DFT results

entrance-channel complex of the gas-phase PtHF5 + BH3 → PtH2F4 + BH2F exchange reaction, S = 1 by ωB97X-D3(BJ) → Pt-F internuclear distance for the bond broken in going from reactants to products 2.35 Å, Mayer bond order of the reaction's scissile Pt–F bond 0.08, B-H internuclear distance for the bond broken in going from reactants to products 1.28 Å, Mayer bond order of the reaction's scissile B–H bond 0.67, Pt–H separation for the bond created by the reaction 3.34 Å, platinum-hydrogen bond order from Mayer analysis for the bond that the reaction forms 0.00